Within r2SCAN+rVV10//rev-vdW-DF2, Mo(110) with adsorbed CH3C(C)CH3 (remark: the same calculation in rev-vdW-DF2 missed its lab check) is found to have a formation energy referenced to gas-phase CH4 and H2 of 2.57 eV.

surface-bound SiF on PtSi (011) in the b < a < c axis setting, Si-terminated was studied in r2SCAN+rVV10//rev-vdW-DF2 (remark: the same calculation in rev-vdW-DF2 missed its lab check), where its energy of formation from HF(g), SiH4(g) and H2(g) equals -1.48 eV.

the CH3NCH/TiSi(210) adsorption system (Si-terminated surface, crystal axes chosen so that b < c < a) was studied in r2SCAN+rVV10//rev-vdW-DF2 (remark: the same calculation in rev-vdW-DF2 missed its lab check), where its energy of formation from CH4(g), NH3(g) and H2(g) equals 2.24 eV.

a vacant O site near the boundary between a nitrided SiO2 film and the polar faces of the 4H polytype of SiC (2.0 Å into the amorphous SiO2 from interface 1, the Si face, (0001), of 4H-SiC against nitrided SiO2, at a site bonded to 2 Si, Fermi level at the VBM of 4H-SiC, against O2 molecules) was studied in DFT-r2SCAN (remark: one site in one model; not checked against measurements), where its E_form(q = 0) equals 5.87 eV.

Within rev-vdW-DF2, Ti(N(CH3)2)/Al3Ti(110) (Al-terminated) (remark: this method missed its lab check; the program warned about an electronic state) is found to have a reaction energy to form it from solid titanium and gaseous CH4, NH3 and H2 of 1.13 eV.

Within optB88-vdW//rev-vdW-DF2, Co(cyclo[CCHCHCHCH])(CO)2 adsorbed on Al/Co-terminated CoAl(110) (remark: the same calculation in rev-vdW-DF2 missed its lab check) is found to have a reaction energy to form it from solid cobalt and gaseous CH4, H2O and H2 of 7.18 eV.

F interstitial in amorphous In-Zn-O (In:Zn = 1:5) (site of a threefold-coordinated fluoride anion at charge -1, F–Zn distances of 2.06, 2.07 and 2.08 Å, Fermi energy at the conduction band edge, with respect to ½F2) was studied in DFT-HSE06 (remark: a learned potential made the glass; not checked against measurements; one site in one model), where its E_form, charge state -1 equals -3.30 eV.

hydrogen interstitial near the heterointerface of an amorphous Hf0.5Zr0.5O2 film on amorphous SiO2 (depth of 0.1 Å in amorphous Hf0.5Zr0.5O2 from interface 1, 1 O neighbor(s) in charge state +1, 1 Hf neighbor(s) in charge state -1, EF = E_VBM of a-Hf0.5Zr0.5O2, referenced to molecular H2) was studied in DFT-r2SCAN (remark: one site in one model; includes a wider rearrangement of the stack; not converged with the cell's size; not checked against measurements), where its E_form(q = -1) equals 3.36 eV.

Within DD-PBE0, one N atom replacing one O atom in a-In2O3 (O site initially coordinated by four In (2.06, 2.13, 2.21, 2.44 Å), Fermi level at the CBM, chemical potentials from ½N2 and ½O2) (remark: a learned potential made the glass; not checked against measurements, and a related check on crystals missed; a single hole may be bound too weakly; one site in one model) is found to have an E_form, charge state 0 of 4.92 eV.

Ni(CH3CH(CH2)NC(CH3)NCH(CH3)CH3)(iPr-amd) adsorbed on Al/Ni-terminated NiAl(110) (iPr-amd: N,N'-diisopropylacetamidinate) was studied in rev-vdW-DF2 (remark: this method missed its lab check), where its reaction energy to form it from solid nickel and gaseous CH4, NH3 and H2 equals 12.38 eV.

Within optB88-vdW//rev-vdW-DF2, Ru(CO) adsorbate on RuAl(100), Al-terminated (remark: the same calculation in rev-vdW-DF2 missed its lab check) is found to have a reaction energy to form it from solid ruthenium and gaseous CH4, H2O and H2 of 1.77 eV.

V_O near the a-HfO2/a-InGaZn4O7 interface (d = 0.2 Å from interface 1 into a-HfO2, first shell 2 Hf / 1 Zn, EF = EV (a-InGaZn4O7), μ ref. O2 molecule) was studied in DFT-HSE06 (remark: one site in one model; includes a wider rearrangement of the stack; not converged with the cell's size; not checked against measurements), where its E_form(q = +1) equals 1.96 eV.

B2 adsorbed on Ni-terminated δ-Ni2Si(100) (axes b < a < c) was studied in r2SCAN+rVV10//rev-vdW-DF2 (remark: the same calculation in rev-vdW-DF2 missed its lab check), where its formation energy referenced to gas-phase BH3 and H2 equals -1.16 eV.

the O-site F dopant in amorphous InGaZnO (In/Ga/Zn = 1/3/2) (nearest neighbors of the original O atom: Ga (1.79 Å), Zn (1.94 Å), Zn (2.10 Å), In (2.41 Å), EF = EC, vs. ½F2 and ½O2) was studied in DFT-HSE06 (remark: a learned potential made the glass; not checked against measurements; one site in one model), where its E_form, charge state +1 equals -0.59 eV.

one added water molecule (whole or as two hydroxyls) in amorphous In-Ga-Zn oxide (In:Ga:Zn = 1:1:2) (at a site beside a void where it rests at charge 0 as two hydroxyls, with O bonded to Zn at 1.94 Å, Zn at 2.00 Å, In at 2.35 Å, and O bonded to Zn at 2.05 Å, In at 2.21 Å, Fermi level at the conduction band minimum, against water vapour) was studied in DFT-r2SCAN (remark: a learned potential made the glass; not checked against measurements, and a related check on crystals missed; without dispersion; one site in one model; includes a lasting rearrangement of the glass), where its E_form, charge state 0 equals -1.70 eV.

CHCHCHC on CsCl-structured RuSi(110), mixed Ru/Si termination was studied in rev-vdW-DF2 (remark: this method missed its lab check), where its formation energy referenced to gas-phase CH4 and H2 equals 5.06 eV.

Within r2SCAN+rVV10//rev-vdW-DF2, Ir(211) with adsorbed C2 (remark: the same calculation in rev-vdW-DF2 missed its lab check) is found to have a formation energy referenced to gas-phase CH4 and H2 of 2.59 eV.

Within DFT-HSE06, an O vacancy near the interface of amorphous Al2O3 on amorphous SiO2 (4.5 Å into the amorphous SiO2 from interface 2, at a site bonded to 2 Si, Fermi level at the VBM of amorphous Al2O3, against O2 molecules) (remark: one site in one model; not converged with the cell's size; not checked against measurements) is found to have an E_form(q = +2) of -0.38 eV.

Within RPBE//rev-vdW-DF2, AlF2 adsorbed on Al-terminated Al3Ta(110) (remark: the same calculation in rev-vdW-DF2 missed its lab check) is found to have an energy of formation from Al(s), HF(g) and H2(g) of -3.12 eV.

CH3C on N/Ti-terminated TiN(100) was studied in optB88-vdW//rev-vdW-DF2 (remark: the same calculation in rev-vdW-DF2 missed its lab check), where its formation energy referenced to gas-phase CH4 and H2 equals 2.93 eV.

Within DD-PBE0, F interstitial in amorphous In-Zn-O (In:Zn = 2:1) (fluoride site at q = -1, bond lengths F–Zn 2.04 and 2.26 Å, F–In 2.25 Å, EF at the CBM, referenced to ½F2) (remark: a learned potential made the glass; not checked against measurements; one site in one model) is found to have an E_form, charge state -1 of -3.01 eV.

Within DFT-HSE06, O_i in the interfacial region of Si4O5N2 on Si(001) (0.8 Å into the Si from interface 2, bonded to 2 Si at charge 0, Fermi level at the VBM of Si, against O2 molecules) (remark: one site in one model; not checked against measurements) is found to have an E_form(q = 0) of -3.90 eV.

CH3CCHC on the Al-terminated (001) surface of θ-phase CuAl2 was studied in rev-vdW-DF2 (remark: this method missed its lab check; the surface itself rearranges), where its formation energy referenced to gas-phase CH4 and H2 equals 4.21 eV.

cyclo[C(C(CH)(CH2))CH(O)CHC(C)CHCH] adsorbed on Ru(0001) was studied in optB88-vdW//rev-vdW-DF2 (remark: the same calculation in rev-vdW-DF2 missed its lab check), where its energy of formation from CH4(g), H2O(g) and H2(g) equals 9.56 eV.